Simulation summary

At the r2SCAN level, a Br substitutional on C in zinc-blende silicon carbide (charge state +3) shows an onsite force constant Φii of the bromine atom along any direction of 15.0 eV/Å².

At the HSE06 level, Br on O's site in α-Al2O3 (R-3c) (charge +1) shows a Br self-force constant along the softest principal axis of 11.3 eV/Å², an on-site force constant of Br along the intermediate principal axis of 26.2 eV/Å² and a Br self-force constant along the stiffest principal axis of 35.9 eV/Å².

At the PBEsol level, Br at a substitutional site in germanium (charge state +1) (remark: rough, as its electronic state depends on the k-points; the host's gap nearly or wholly closes in this functional) shows a Br self-force constant along the softest principal axis of 1.4 eV/Å², an on-site force constant of Br along the intermediate principal axis of 1.4 eV/Å² and a Br self-force constant along the stiffest principal axis of 2.1 eV/Å².